| Compound | Space group | Method | Percent change of axes for 1 percent of volume (a) | Percent change of axes for 1 percent of volume (b) | Percent change of axes for 1 percent of volume (c) |
|---|---|---|---|---|---|
| MgB12C2 | Imma | r2SCAN meta-GGA | 0.34 | 0.36 | 0.30 |